DFT results

HSE06 run on Na2LiRh3O6 in C2/m finished: calculated largest eigenvalue gap in the neighborhood of the Fermi level = 3.156 eV, calculated gap between the highest occupied and lowest unoccupied levels = 3.156 eV
PBEsol run on FeSi-type RhSn (001), 5.1-Å-thick slab finished: surface energy per unit area = 1.20 J m⁻²
PBE run on hexagonal delafossite ScCuO2 (11-20), 8.0-Å-thick slab finished: calculated electronic band gap = 2.08 eV; vs measured: bulk ScCuO2 (phase not stated): optical gap 3.3 eV
PBEsol run on InGa3Al2N6 in P3m1, neutral In-on-Ga antisite (site 2 of 3), 36-atom cell finished: average outward displacement of the defect's nearest neighbors = 0.156 angstrom, maximum host-atom displacement = 0.158 angstrom
r2SCAN run on Ga2AlPAs2 (100) in I-4m2, No. 119, 4.0-Å-thick slab (remark: doubtful: it includes the strain energy of another functional's geometry) finished: surface energy per unit area = 0.65 J m⁻²
rVV10 run on W2Mo3S3Se7 in Cm, neutral W vacancy (next to 3 S and 3 Se), 30-atom cell (remark: doubtful: it relaxed to a cell whose proportions differ from the given one's by over 8%) finished: total magnetization of the cell = 0.109 μ_B, highest spin moment of any atom = 0.037 μ_B
PBE run on Ag5Pb2O6 in P-31m, No. 162, neutral Vac_{Ag} (6-fold site), 26-atom supercell finished: electronic DOS in a window of about ±0.4 eV centered on the Fermi energy = 0.095 states/eV per atom
PBE run on AgAl3 in C2/m, No. 12 finished: lattice constant a = 9.534 angstrom, unit-cell edge length b = 2.961 angstrom, lattice parameter c = 4.840 angstrom, density ρ = 4.640 g/cc, ⟨d_NN⟩ = 2.819 angstrom, β (conventional cell) = 98.44 deg